1. monoclinic HfO2 in P21/c, vacancy of Hf, charge -1, spin 1/2, about C1 symmetry, nucleus: Hf with 7 O at 2.04 to 2.36 Å, 3.3 Å from the atom with the most spin: DD-PBE0 on HSE06 geometries (remark: the state is in doubt; the isotropic part lacks core polarization) isotropic ¹⁷⁷Hf hyperfine coupling a -3.66 MHz, axial ¹⁷⁷Hf hyperfine coupling b (A∥ = a + 2b) 0.15 MHz